Calculated properties

According to BLYP, the (001) surface of WPd12 (space group Im-3) (11.0 Å film) (remark: doubtful: it includes the strain energy of another functional's geometry) has a specific surface energy of 1.1 J m-2.
At the DFT-PBEsol level, the (100) facet of SrMg<sub>2</sub>Ir<sub>2</sub> (space group I4/mmm) (t<sub>film</sub> = 8.7 Å) shows a specific surface energy of 1.3 J m-2.